## SnFeGe [Ima2, No. 46], alternating spin-up and spin-down (110) planes
r²SCAN results
magnetization M: 0.00 Bohr magnetons per atom